Computed values

[r2SCAN+rVV10] WNb3S7Te (Pm): heat of formation = -1.1 eV atom⁻¹
[hybrid DFT (HSE06)] Au-Ag-Bi compound Au5Ag4Bi (P3m1, No. 156): DOS within ~0.2 eV of E_F = 0.236 states/eV per atom
[SevenNet-0 (machine-learned potential)] ReFe2Al (F-43m): average volume per atom = 13 Å³ per atom
[DFT-LDA] La-Ni-Co-Sn compound LaNiCoSn2 (P4/nmm, No. 129): net spin moment = 0.1 μ_B/atom